With DFT (r2SCAN), we obtain for single hydrogen atom at an oxygen vacancy site in amorphous In-Si-Zn oxide, cation ratio In:Si:Zn = 3:1:2 (charge 0, with H bonded to Si at 1.49 Å, In at 2.02 Å, and 2.42 Å from the nearest O) (remark: a learned potential made the glass) a Bader charge on H of -0.71 e.